Calculated properties

## H2FePO5 in C2/c, monoclinic
PBEsol+U results
remark: not the ground state
largest spin moment on one atom: 4.347 μB

## LiVSi2O6 clinopyroxene in C2/c, monoclinic, (001) face, 9.9 Å film
HSE results
largest spin moment on one atom: 1.610 μB

## La2FeO4 in I4/mmm, tetragonal
HSE results
remark: doubtful: the run may have ended in a false, metastable or unconverged electronic or spin state
largest spin moment on one atom: 1.874 μB

## LaFeO3 (lanthanum iron oxide) in Pnma, orthorhombic, Br incorporated on the O sublattice (5-fold site), 1 in 24
HSE results
largest spin moment on one atom: 4.085 μB

## Li2O (dilithium oxide) in Fm-3m, cubic, As incorporated on the O sublattice, 1 in 16
MN15-L results
remark: doubtful: the run may have ended in a false, metastable or unconverged electronic or spin state
largest spin moment on one atom: 0.322 μB

## FrMnBr3 in P6_3/mmc, hexagonal
r2SCAN+rVV10 results
remark: not the ground state
largest spin moment on one atom: 4.610 μB

## PtCoO2 delafossite, Re incorporated on the Co sublattice, 1 in 7
GGA-PBEsol results
largest spin moment on one atom: 1.852 μB

## CsSnGaF6 in P1, triclinic, neutral F self-interstitial, 27-atom cell
HLE16 results
remark: doubtful: differences from other cells or methods may come from unequal k-meshes, smearings or other settings
largest spin moment on one atom: 0.555 μB

## double perovskite MgLa2GeO6, Re incorporated on the Ge sublattice, 1 in 4
r²SCAN results
remark: doubtful: two programs disagree under PBEsol
largest spin moment on one atom: 1.616 μB

## NbOBrI2 in C2, monoclinic, neutral vacant I site (site 1 of 2), 30-atom cell
r2SCAN+D3(BJ)-ATM results
remark: doubtful: differences from other cells or methods may come from unequal k-meshes, smearings or other settings
largest spin moment on one atom: 0.213 μB

## CaMnSi2O6 in C2/c, monoclinic
GGA-PBEsol results
remark: not the ground state
largest spin moment on one atom: 4.253 μB

## perovskite scandium chromite, (001) face, 5.0 Å film
r²SCAN results
remark: not the ground state
largest spin moment on one atom: 2.464 μB

## GaSe in P-6m2, Au substituting for Se (site 2 of 2), 1 in 16
TASK results
largest spin moment on one atom: 0.120 μB

## MgGd3O in R-3m, rhombohedral, Zn incorporated on the Mg sublattice, 1 in 6
HSE results
largest spin moment on one atom: 7.114 μB

## Cu2SnSiF12 in P-1, triclinic
r²SCAN results
largest spin moment on one atom: 0.822 μB
energy of mixing from CuSiF6 and CuSnF6 in the P-1 structure: 10.35 meV/atom

## K2TlFeO4 in I-4, tetragonal
LAK results
remark: not the ground state
largest spin moment on one atom: 3.987 μB